Calculated properties

According to PBEsol, cation-codoped polar orthorhombic HfO2 containing Lu (3.12% of cation sites) and Nb (3.12% of cation sites) (0 GPa, Hf30LuNbO64 quasirandom supercell, single configuration, single domain, 1-axis on the long axis, 3-axis on the polarization vector as defined from cubic fluorite) (remark: not checked against measurements) has a piezoelectric constant e33 of -1.33 C m⁻², a piezoelectric constant e31 of -1.63 C m⁻², a piezoelectric constant e32 of -1.43 C m⁻², a piezoelectric constant e15 of -0.24 C m⁻² and a piezoelectric constant e24 of 0.70 C m⁻².

At the r2SCAN level, Pca2₁ HfO2 with 3.12% Be on cation sites, compensated by vacancies on 1.56% of O sites ((001) thin film under +2% epitaxial strain, equal biaxial, one Hf31BeO63 SQS supercell, single-domain, Cartesian 1 along the longest lattice vector of the polar cell, 3 along +P with fluorite as the zero of polarization) (remark: not checked against measurements) shows a piezoelectric constant e33 of -2.39 C m⁻², a piezoelectric constant e31 of -3.46 C m⁻², a piezoelectric constant e32 of -1.99 C m⁻², a piezoelectric constant e15 of -0.58 C m⁻² and a piezoelectric constant e24 of 0.28 C m⁻².